| crystal | case | method | remark | relaxation volume (charge -2, Fermi level at the valence band top) [Å³] | relaxation volume (charge -2, Fermi level at the conduction band bottom) [Å³] |
|---|---|---|---|---|---|
| monoclinic HfO₂ | pair made of Mg incorporated on the Hf sublattice and Ta incorporated on the Hf sublattice, ground-state configuration in each charge state | DD-r2SCAN | not checked against measurements | 1.7 | -0.8 |